First-principles data

Within r²SCAN, In6P5As in Pmm2 is found to have a theoretical density of 4.854 g/cm³, an average nearest-neighbor distance of 2.564 Å, an a of 4.201 Å, a unit-cell edge length b of 12.61 Å, a c-axis lattice parameter of 5.934 Å and a mean distance d_avg of the 4 nearest atoms from the In site of 2.572 Å.
alpha-WP2 was studied in rMS-RPBEl, where its density of states within about 0.2 eV of the Fermi energy equals 0.267 states/eV per atom.
Within r²SCAN, AuGeAs2 in C2/m, #12 (+3% (100) biaxial strain) is found to have a lowest optical-branch frequency at the BZ center (negative for an imaginary mode) of 41.68 cm^-1.
Within HSE, Sr2Cd4AlInSi2 in C2 (at 1 GPa) is found to have a density of states within about 0.2 eV of the Fermi energy of 0.189 states/eV per atom.
Pb3HgTe4 in Pm was studied in r²SCAN, where its theoretical density equals 6.778 g/cm³, its average nearest-neighbor distance equals 2.993 Å, its a equals 6.620 Å, its unit-cell edge length b equals 4.752 Å, its c-axis lattice parameter equals 10.38 Å and its ∠(a, c) of the conventional cell equals 90.72 deg.
Within HSE, GaAl4N2P3 in I-4m2, #119 is found to have a cell volume per atom of 15.7 Å³/atom.
Li2InGaTe4 in I-42m, #121 was studied in GGA-PBEsol, where its cell volume per atom equals 30.5 Å³/atom.
SrGaB2O6 in R-3 (+0.5% biaxial strain in the (0001) plane) was studied in optB88-vdW, where its density of states within about 0.2 eV of the Fermi energy equals 0.740 states/eV per atom.
Pb7Sn3 in C2/m, #12 (+2% (001) biaxial strain) was studied in r²SCAN (remark: doubtful), where its strain energy equals 5.681 meV per atom.
Ag4Au4Ge in I4/mmm, #139 was studied in optB88-vdW (remark: doubtful: it includes the strain energy of another functional's geometry), where its enthalpy of formation equals 0.00 eV/atom.
HgZn3Se4 in R3m was studied in GGA-PBEsol (remark: without LO-TO splitting), where its maximum zone-center phonon frequency (no LO-TO splitting) equals 231 cm^-1.
HfZrTiN3 in P6_3mc, #186 was studied in PET-OMat-S (machine-learned potential), where its enthalpy of formation equals -1.70 eV/atom.
RbTaF6 in Fm-3m, #225 (under uniaxial strain of -1% in the [001] direction) was studied in SG4, where its mean electronic dielectric constant ε_∞ equals 1.693, its directionally averaged long-wavelength refractive index equals 1.301 and its double refraction (n_e − n_o) equals 0.002.
Within MACE-MPA-0 (machine-learned potential), LaCu2BiO2Se2 in P4mm, #99 is found to have a cell volume per atom of 18.1 Å³/atom.
Within HSE06+D3(BJ), SrCaBi4O8 in Cm, #8 (remark: doubtful) is found to have a direction-averaged hole mass m_h (harmonic mean) of 1.372 m₀.
Within PET-OMAD-S (machine-learned potential), InGa2BSb3P in Cm, #8 is found to have a Debye characteristic temperature from elastic data of 246.3 K.